Simulation summary

Formula	System	Functional	Remark	Enthalpy at 298 K with respect to the infinitely separated reactants [kJ mol⁻¹]
reactant complex of the gas-phase oxidative addition NbHCp2 + N2H4 → NbH(NH2)2Cp2	on the triplet surface	PW6B95-D3(BJ)//ωB97X-D3(BJ)	not checked against measurements	-20.3